Simulation summary

[PET-MAD-S 1.6+D3(BJ) (machine-learned potential)] AlSb, -3.6% biaxial strain parallel to (001), zero out-of-plane strain: lowest optical phonon frequency at Γ (imaginary shown as negative) = 336.9 cm^-1
[DFT (PBEsol)] ZrPI, atomically thin sheet, ε_biax = +1% in plane: lowest optical phonon frequency at Γ (imaginary shown as negative) = 88.24 cm^-1
[DFT (PBE)] Sc2PtPd in No. 225: lowest optical phonon frequency at Γ (imaginary shown as negative) = 65.83 cm^-1
[SevenNet-0 (machine-learned potential)] Ta3V7Ge6 in P-62m: lowest optical phonon frequency at Γ (imaginary shown as negative) = 63.31 cm^-1
[DFT (PBE)] HfSnSi2O8 in I-4m2: lowest optical phonon frequency at Γ (imaginary shown as negative) = 142.3 cm^-1
[SevenNet-0 (machine-learned potential)] Cd2HgZnTe4 in No. 156: lowest optical phonon frequency at Γ (imaginary shown as negative) = 20.53 cm^-1
[PET-MAD-S 1.6 (machine-learned potential)] Y2BiP3 in P-6m2: lowest optical phonon frequency at Γ (imaginary shown as negative) = 52.13 cm^-1
[PET-MAD-S 1.6 (machine-learned potential)] Nb6RhPt in No. 123: lowest optical phonon frequency at Γ (imaginary shown as negative) = 31.19 cm^-1
[PET-MAD-S 1.6 (machine-learned potential)] PtAg2H2 in No. 71: lowest optical phonon frequency at Γ (imaginary shown as negative) = -31.96 cm^-1
[DFT (PBE)] MgZnO2 in No. 123, ε = -2.4% along [110], all other strain components zero: lowest optical phonon frequency at Γ (imaginary shown as negative) = 175.6 cm^-1, orientationally averaged electronic relative permittivity ε_r,∞ = 4.231
[DFT-LDA] Ru3Rh in Pm-3m: lowest optical phonon frequency at Γ (imaginary shown as negative) = 141.5 cm^-1
[DFT (PBE)] LiCuI2 in No. 123: lowest optical phonon frequency at Γ (imaginary shown as negative) = -53.39 cm^-1
[PET-OMat-S (machine-learned potential)] alpha-WSi2: lowest optical phonon frequency at Γ (imaginary shown as negative) = 254.3 cm^-1
[DFT (PBEsol)] BaAgBi in P63/mmc, at 0.5 GPa: lowest optical phonon frequency at Γ (imaginary shown as negative) = 30.03 cm^-1
[GFN1-xTB (tight binding)] Bi4Te2Se in No. 166: lowest optical phonon frequency at Γ (imaginary shown as negative) = 33.31 cm^-1
[PET-OMat-S (machine-learned potential)] HgZnS2 in P3m1: lowest optical phonon frequency at Γ (imaginary shown as negative) = 21.93 cm^-1